compound & space group & functional & formation energy [eV/atom] \\
\hline
Chevrel-phase CuMo6Se8 & - & r2SCAN & -0.54 \\
orthorhombic LaFeO4 & Cmc21 & PBE & -2.08 \\
orthorhombic CsDyZnTe3 & Cmcm & r2SCAN & -1.32 \\
rhombohedral LiGeBr3 & R3c & r²SCAN+rVV10 & -1.02 \\